Rh(111) (clean surface), surface Rh atom (bonded to H and 9 Rh; level with the adsorbate-free surface's top heavy atom; one of 4 alike) beside reacted H2S (split into S (on Rh) and 2 × H (on Rh)), surface coverage 1.01 nm⁻²; r2SCAN ΔSCF on r2SCAN+rVV10 geometries (remark: other products may be lower); Rh 3d5/2 BE (vs. EF, one-point calibration to experiment): 306.82 eV; Rh 3d5/2 binding energy shift relative to the substrate peak: -0.40 eV; Rh 3d5/2 initial-state shift vs. the substrate line: -0.45 eV; Rh 3d5/2 final-state shift vs. the substrate line: 0.05 eV